{"compound": "W_Hf defect near the amorphous HfO2/1L WS2 interface", "system": "interface 1, depth 2.2 Å into a-HfO2, 7 oxygen neighbors", "method": "HSE06+D3(BJ)", "remark": "one site in one model; its depth differs with its charge; this method missed its lab check", "isotropic part of the 183W hyperfine tensor at the atom with the largest spin, charge state +1 [MHz]": -113.6}